| Formula | Space group | System | Functional | Mg-O distance (in the most stable configuration found) [Å] |
|---|---|---|---|---|
| Ru | P63/mmc | Mg-O pair (Mg on Ru's site and interstitial O), 96-site supercell | r2SCAN meta-GGA | 1.79 |